DFT results

Mo(110)-(2×1) with 0.5 ML of O in threefold hollow sites, surface Mo atom (bonded to O and 10 Mo, and to N of the adsorbate; 1.0 Å below the adsorbate-free surface's top heavy atom) beside intact adsorbed HNMe2, coverage 0.89 per nm² by r2SCAN+rVV10 => internuclear distance of the molybdenum-oxygen bond 2.08 Å, minimum bond distance r_min(Mo–Mo) 2.61 Å, upper end of the Mo–Mo bond-length range 3.29 Å, bond length between surface Mo and adsorbate N 2.38 Å